Simulation summary

Q: What does r²SCAN give for LaSb5O12 (R-3m)?
A: The La phonon band center is 123 cm^-1, the Sb phonon band center is 216 cm^-1 and the O phonon band center is 446 cm^-1.

Q: What does r2SCAN+U give for triclinic nickel(II) arsenate (P1̄) (at 300 kelvin)?
A: The κph ∥ a is 5.5 W/(m·K), the κph ∥ b is 5.2 W/(m·K) and the κL,c is 4.8 W/(m·K).

Q: What does HSE06 + spin-orbit coupling give for Li2BaSi (Pmmn)?
A: The a-axis electrical conductivity per relaxation time σ/τ of the undoped material at 300 K is 10 ×10¹⁸ per Ω m s, the a-axis electrical conductivity per relaxation time σ/τ of the undoped material at 600 K is 15 ×10¹⁸ per Ω m s, the a-axis electrical conductivity per relaxation time σ/τ of the undoped material at 900 K is 20 ×10¹⁸ per Ω m s, the ratio of b-axis electrical conductivity to relaxation time at 300 K without doping is 3.9 ×10¹⁸ per Ω m s, the ratio of b-axis electrical conductivity to relaxation time at 600 K without doping is 5.9 ×10¹⁸ per Ω m s and the ratio of b-axis electrical conductivity to relaxation time at 900 K without doping is 8.1 ×10¹⁸ per Ω m s.

Task: estimate the r2SCAN + spin-orbit coupling result for holes in DySb (Fm-3m) (remark: The undoped crystal's own electrons and holes change the coefficient by 10 μV/K or more up to 10²¹ per cm³ at 300 K, up to 10²¹ at 600 K and up to 10²¹ at 900 K, and the second set's often at heavier doping and lower temperature too. Those values, of which some even have their sign reversed, hang on the overlap, and on giving electrons and holes the same relaxation time. r2SCAN can close a real gap. In the DFT code and without spin-orbit coupling, HSE06 gives these bands no gap).
Answer: Seebeck coefficient (1e+18 cm⁻³ doping, 300 K) -7 μV K⁻¹, Seebeck coefficient (1e+19 cm⁻³ doping, 300 K) -7 μV K⁻¹, Seebeck coefficient (1e+20 cm⁻³ doping, 300 K) -6 μV K⁻¹ and Seebeck coefficient (1e+21 cm⁻³ doping, 300 K) 3 μV K⁻¹

Q: What does r²SCAN give for Ba2MoO5 (I4mm) (remark: signs depend on the cell's orientation)?
A: The 33 component of the linear electro-optic tensor r is 2.49 pm/V, the 51 component of the linear electro-optic tensor r is -2.02 pm/V and the 13 component of the linear electro-optic tensor r is -0.14 pm/V.

Task: estimate the r2SCAN+U result for triclinic K₂UCl₆ (P1̄).
Answer: K phonon band center 96 cm^-1, U phonon band center 96 cm^-1 and Cl phonon band center 142 cm^-1

Q: What does r²SCAN give for 3C-gallium(III) phosphide (at 300 kelvin)?
A: The median mean free path of heat carriers is 730 nm, the thermal-conductivity-weighted median phonon group velocity is 3.2 km s⁻¹ and the median heat-carrier lifetime is 190 ps.

Task: estimate the r²SCAN result for TlPO3 (P21/c).
Answer: vibrational Helmholtz free energy at 50 K 78 meV per atom, vibrational Helmholtz free energy at 100 K 73 meV per atom, vibrational Helmholtz free energy at 200 K 56 meV per atom, vibrational Helmholtz free energy at 298 K 31 meV per atom, vibrational Helmholtz free energy at 600 K -78 meV per atom and vibrational Helmholtz free energy at 1000 K -274 meV per atom

Q: What does r2SCAN + spin-orbit coupling give for monoclinic TlCu₃Se₂ (C2/m) (remark: The undoped crystal's own electrons and holes change the coefficient by 10 μV/K or more up to 10¹⁹ per cm³ at 300 K, up to 10²⁰ at 600 K and up to 10²⁰ at 900 K, and the second set's often at heavier doping and lower temperature too. Those values, of which some even have their sign reversed, hang on the gap, and on giving electrons and holes the same relaxation time. r2SCAN usually makes a gap too narrow. HSE06 gives these bands a gap of 0.62 eV)?
A: The ni at 300 K is 9.9e+17 per cm³, the ni at 600 K is 1.7e+19 per cm³ and the ni at 900 K is 6.4e+19 per cm³.

Q: What does r2SCAN + spin-orbit coupling give for tetragonal ZnAu₂O₄ (I4₁/a)?
A: The intrinsic thermopower at 900 K with a scattering rate proportional to the density of states is 705 μV K⁻¹.

Task: estimate the r²SCAN result for orthorhombic Lu₃RuO₇ (Amm2).
Answer: net magnetization 0.00 μB per atom

Q: What does r2SCAN+U give for orthorhombic InWO₄ (Cmmm) (at 300 kelvin)?
A: The κph ∥ a is 23 W/(m·K), the κph ∥ b is 18 W/(m·K) and the κL,c is 42 W/(m·K).

Task: estimate the r²SCAN result for hexagonal Ni₃In₂Sn (P6/mmm).
Answer: temperature coefficient of resistivity at 300 K 0.36 % per K, ρ(77 K) 1.5 uOhm cm, 8 nm wire resistivity at 300 K along the best of three axes 12 uOhm cm, 300 K current-weighted mean free path of conduction electrons 14 nm, τ_Drude (300 K) 20 fs and electron thermal conductivity ke at 300 K (WF law) 79 W/(m·K)

Task: estimate the r²SCAN result for monoclinic NaYSiS₄ (P2₁) (at 300 kelvin).
Answer: κL along a in a single 100 nm grain 0.91 W/(m·K), phonon thermal conductivity in the b direction inside one 100 nm grain 0.76 W/(m·K) and phonon thermal conductivity in the c direction inside one 100 nm grain 0.42 W/(m·K)

Task: estimate the r²SCAN result for orthorhombic BaCuTe₂O₇ (Ama2).
Answer: S11 at 0 K 4.87 1/TPa, S22 at 0 K 12.5 1/TPa, S33 at 0 K 4.26 1/TPa, S12 at 0 K -2.67 1/TPa, S13 at 0 K -0.86 1/TPa and S23 at 0 K -0.81 1/TPa

Q: What does r2SCAN + spin-orbit coupling give for hole-type charge carriers in tetragonal SrGaAlS₄ (P4/nbm)?
A: The Seebeck coefficient (1e+18 cm⁻³ doping, 600 K) is 720 μV K⁻¹, the Seebeck coefficient (1e+19 cm⁻³ doping, 600 K) is 521 μV K⁻¹, the Seebeck coefficient (1e+20 cm⁻³ doping, 600 K) is 323 μV K⁻¹ and the Seebeck coefficient (1e+21 cm⁻³ doping, 600 K) is 132 μV K⁻¹.